DFT results

CF3C(O)2CC(CF3)O adsorbed on Ir(100) / rev-vdW-DF2 / shortest O–Ir bond length between adsorbate and surface 2.02 Å / shortest C–Ir bond length between adsorbate and surface 2.05 Å / longest oxygen-carbon bond length in the adsorbate 1.53 Å / largest C-C bond length inside the adsorbate 1.56 Å / longest carbon-fluorine bond length in the adsorbate 1.35 Å